Calculated properties

Formula, Symmetry, Case, Theory, Remark, Result
MgScHf, -, "thin (100)-oriented layer, approx. thickness 8 Å, Zn instead of the outermost Mg", PBEsol, -, mean distance to the nearest neighbour 2.898 Å; height between the outermost atoms 6.423 Å; distance from a replaced site to the nearest atom of the rest of the film 2.821 Å
MgScGaS4, Imma, "tellurium replacing sulfur (next to 1 Ga, 1 Mg and 2 Sc), sublattice concentration 1/16", HSE06, -, lattice constant a 7.422 Å; lattice constant b 7.407 Å; lattice constant c 10.53 Å; mean distance from the doped site to its 4 nearest neighbours 2.749 Å; change in volume per atom 2.746 %
Mg3Ga2Al, Ibam, "(0 1 0) surface, thickness t = 14.2 Å", r²SCAN, doubtful, density of states within about 0.2 eV of the Fermi level 0.292 states/eV per atom
GaAl7Sb8, Pmm2, -, r2SCAN50, -, calculated band gap 3.40 eV
MgI2, P3m1, "two-dimensional crystal, 4-layer slab", optB86b-vdW, -, electron effective mass 0.40 m_e
Pd2NiGe4, R-3m, "(11-20) surface, thickness t = 9.6 Å", r2SCAN+rVV10, doubtful: it includes the strain energy of another functional's geometry, surface energy 1.23 J/m2
Nb6Mo5Pt, Immm, "(001) surface, 20.3 Å film", PBEsol, -, surface energy 3.10 J/m2
NbSeSI2, P-1, "two-dimensional crystal, 1L nanosheet", mTASK, -, calculated band gap 2.11 eV